DFT results

Task: estimate the SevenNet-0 (machine-learned potential) result for 8H-ZnS [P63mc] (+1.5% uniaxial strain along [0001], other dimensions held).
Answer: E(ε) − E(0) 1.763 meV per atom and longitudinal stress in uniaxial tension (+) or compression (−) 1.845 GPa

Task: estimate the PBEsol result for Ga2Al3PSb4 [R3m] (biaxial ε∥ = +2%, (0001) plane).
Answer: E(ε) − E(0) 7.678 meV per atom and half-trace of the in-plane stress tensor (compression negative) 2.272 GPa

Task: estimate the PET-MAD-S 1.6 (machine-learned potential) result for HfSn3O8 [Pmmm] (sheared by +2.25% between the [100] and [001] axes).
Answer: E(ε) − E(0) 1.776 meV per atom and τ 2.127 GPa

Task: estimate the MACE-MPA-0 (machine-learned potential) result for a freestanding sheet of CdNi2Br6 (+2% in-plane uniaxial strain perpendicular to the shortest lattice vector).
Answer: E(ε) − E(0) 1.672 meV per atom and σ2D (uniaxial, tensile positive) 0.624 N/m

Q: What does PET-MAD-S 1.6 (machine-learned potential) give for t-tellurium (biaxial ε∥ = -1%, (0001) plane)?
A: The E(ε) − E(0) is 0.449 meV per atom and the half-trace of the in-plane stress tensor (compression negative) is -0.210 GPa.

Q: What does PBEsol give for AgAl [P-6m2] (+0.8% strain applied along the [0001] axis) (remark: doubtful)?
A: The E(ε) − E(0) is 0.569 meV per atom.

Task: estimate the MACE-MPA-0 (machine-learned potential) result for Hf2SnSiO8 [Cmm2] (+1.5% biaxial strain in the (010) plane).
Answer: E(ε) − E(0) 7.666 meV per atom and half-trace of the in-plane stress tensor (compression negative) 7.030 GPa

Task: estimate the PBE result for alpha-trisilicon tetranitride (biaxial ε∥ = +0.8%, (11-20) plane).
Answer: E(ε) − E(0) 1.851 meV per atom and half-trace of the in-plane stress tensor (compression negative) 3.505 GPa

Task: estimate the PBEsol result for Si2CGe [Cm] (-1% biaxial strain in the (010) plane).
Answer: E(ε) − E(0) 2.176 meV per atom and half-trace of the in-plane stress tensor (compression negative) -2.099 GPa

Task: estimate the PBEsol result for Pb2ZrSnO6 [Amm2] (biaxial ε∥ = -2.25%, (100) plane) (remark: doubtful).
Answer: E(ε) − E(0) 14.50 meV per atom

Task: estimate the PET-MAD-S 1.6 (machine-learned potential) result for Pt2GeSi [Pmn21] (biaxial ε∥ = +3%, (001) plane).
Answer: E(ε) − E(0) 16.34 meV per atom and half-trace of the in-plane stress tensor (compression negative) 4.982 GPa

Q: What does PET-OMat-S (machine-learned potential) give for Li3SbNi2O6 [C2/c] (+1.5% biaxial strain in the (100) plane, other dimensions held)?
A: The E(ε) − E(0) is 4.130 meV per atom and the half-trace of the in-plane stress tensor (compression negative) is 4.320 GPa.

Task: estimate the PBEsol result for Na2TaNbO6 [P4/mmm] (-4.5% strain applied along the [100] axis).
Answer: E(ε) − E(0) 40.55 meV per atom and longitudinal stress in uniaxial tension (+) or compression (−) -24.87 GPa

Task: estimate the PBE result for SnGe5 [C2/m] (biaxial ε∥ = +0.5%, (001) plane).
Answer: E(ε) − E(0) 0.349 meV per atom and half-trace of the in-plane stress tensor (compression negative) 0.532 GPa

Q: What does PBEsol give for KCdSb [P4/nmm] (-2% biaxial strain in the (001) plane)?
A: The E(ε) − E(0) is 4.937 meV per atom and the half-trace of the in-plane stress tensor (compression negative) is -1.213 GPa.

Q: What does rigid-ion Morse (force field) give for Ruddlesden-Popper distrontium titanate (biaxial ε∥ = +1.5%, (100) plane)?
A: The E(ε) − E(0) is 3.877 meV per atom and the half-trace of the in-plane stress tensor (compression negative) is 2.916 GPa.

Task: estimate the rigid-ion Morse (force field) result for tetragonal barium metatitanate [P4mm] (-3% strain applied along the [001] axis) (remark: doubtful).
Answer: E(ε) − E(0) 5.203 meV per atom and longitudinal stress in uniaxial tension (+) or compression (−) -4.456 GPa

Q: What does SevenNet-0 (machine-learned potential) give for Ni5AuZn6 [Pmmm] (biaxial ε∥ = +2%, (100) plane) (remark: doubtful: it relaxed to a cell whose proportions differ from the given one's by over 8%)?
A: The E(ε) − E(0) is 0.269 meV per atom and the half-trace of the in-plane stress tensor (compression negative) is 0.030 GPa.

Task: estimate the r2SCAN result for marcasite-type osmium diphosphide [Pnnm] (-1% strain applied along the [100] axis).
Answer: E(ε) − E(0) 1.734 meV per atom and longitudinal stress in uniaxial tension (+) or compression (−) -3.745 GPa

Q: What does MACE-MPA-0 (machine-learned potential) give for Ta2CS [Amm2] (biaxial ε∥ = +1.6%, (001) plane)?
A: The E(ε) − E(0) is 4.329 meV per atom and the half-trace of the in-plane stress tensor (compression negative) is 2.933 GPa.

Task: estimate the PET-OMat-S (machine-learned potential) result for Ta3W2C5 [C2/m] (biaxial ε∥ = -4.5%, (001) plane).
Answer: E(ε) − E(0) 87.23 meV per atom and half-trace of the in-plane stress tensor (compression negative) -31.49 GPa

Task: estimate the MACE-MPA-0 (machine-learned potential) result for Sr5Sb3O12 [P-1] (-0.8% strain applied along the [010] axis).
Answer: E(ε) − E(0) 0.392 meV per atom and longitudinal stress in uniaxial tension (+) or compression (−) -1.046 GPa

Task: estimate the PET-OMAD-S+D3(BJ) (machine-learned potential) result for diniobium pentoxide (Nb2O5) [P21/m] (+2.4% axial strain along [100] at fixed cross-section).
Answer: E(ε) − E(0) 3.555 meV per atom and longitudinal stress in uniaxial tension (+) or compression (−) 3.823 GPa

Q: What does GFN1-xTB (tight binding) give for InGa3Al2P2As4 [P1] (+1% strain applied along the [100] axis)?
A: The E(ε) − E(0) is 0.586 meV per atom and the longitudinal stress in uniaxial tension (+) or compression (−) is 0.822 GPa.